{"compound": "hexagonal Sc5Al4", "space_group": "No. 193", "method": "r2SCAN", "worst-axis ρ0λ [×10⁻¹⁶ Ω m²]": 40.9, "spin polarization of the current [%]": 5}
{"compound": "triclinic Rh3Pt8Cu2", "space_group": "No. 2", "method": "r2SCAN", "worst-axis ρ0λ [×10⁻¹⁶ Ω m²]": 11.4}
{"compound": "rhombohedral BaCuGe2", "space_group": "No. 166", "method": "r2SCAN", "worst-axis ρ0λ [×10⁻¹⁶ Ω m²]": 27.7}
{"compound": "tetragonal Mg2CrPt9", "space_group": "No. 123", "method": "r2SCAN", "worst-axis ρ0λ [×10⁻¹⁶ Ω m²]": 13.9}
{"compound": "orthorhombic MgHfZnSn", "space_group": "No. 47", "method": "r2SCAN", "worst-axis ρ0λ [×10⁻¹⁶ Ω m²]": 16.5}
{"compound": "tetragonal La2Co3NiAs4", "space_group": "No. 115", "method": "r2SCAN", "worst-axis ρ0λ [×10⁻¹⁶ Ω m²]": 104}
{"compound": "orthorhombic HfNbZn", "space_group": "No. 38", "method": "r2SCAN", "worst-axis ρ0λ [×10⁻¹⁶ Ω m²]": 21.5}
{"compound": "tetragonal MgPd4PtAs", "space_group": "No. 123", "method": "r2SCAN", "worst-axis ρ0λ [×10⁻¹⁶ Ω m²]": 21.9}
{"compound": "tetragonal BaIn6Bi2", "space_group": "No. 123", "method": "r2SCAN+rVV10", "worst-axis ρ0λ [×10⁻¹⁶ Ω m²]": 18.7}
{"compound": "tetragonal Y2Pt4Ga3Al", "space_group": "No. 115", "method": "r2SCAN", "worst-axis ρ0λ [×10⁻¹⁶ Ω m²]": 34.8}
{"compound": "monoclinic Pd3AuTe8", "space_group": "No. 12", "method": "r2SCAN+rVV10", "worst-axis ρ0λ [×10⁻¹⁶ Ω m²]": 14.8}
{"compound": "rhombohedral Y2Au4Al", "space_group": "No. 166", "method": "r2SCAN", "worst-axis ρ0λ [×10⁻¹⁶ Ω m²]": 22.7}
{"compound": "tetragonal VWMn2", "space_group": "No. 123", "method": "r2SCAN", "worst-axis ρ0λ [×10⁻¹⁶ Ω m²]": 9.81, "spin polarization of the current [%]": 13}
{"compound": "monoclinic NpAsS", "space_group": "No. 11", "method": "r2SCAN", "worst-axis ρ0λ [×10⁻¹⁶ Ω m²]": 530, "spin polarization of the current [%]": -52}
{"compound": "tetragonal Ba2BiSb2", "space_group": "No. 127", "method": "r2SCAN+rVV10", "worst-axis ρ0λ [×10⁻¹⁶ Ω m²]": 35.4}
{"compound": "tetragonal V5Cr4Rh", "space_group": "No. 123", "method": "r2SCAN", "worst-axis ρ0λ [×10⁻¹⁶ Ω m²]": 20.1, "spin polarization of the current [%]": -16}